DFT-HSE06 gives a Si vacancy with added 3 H near the interface of nitrided SiO2 on 4H-SiC(11-20) (2.2 Å into the 4H-SiC from interface 1) (remark: one site in one model) a net spin magnetic moment in charge state -1 of 0.00 μ_B.

DFT-HSE06 predicts that N replacing O, plus added H, near the interface of an amorphous Al₂O₃ layer on amorphous InGaZn₄O₇ (at a depth of 2.2 Å in amorphous InGaZn₄O₇ from interface 1) (remark: one site in one model; the passivant doesn't stay bonded at the defect; its depth differs with its charge) has a net spin magnetic moment in charge state +2 of 2 μ_B and a largest Hirshfeld atomic magnetic moment, on N, in charge state +2 of 1.42 μ_B.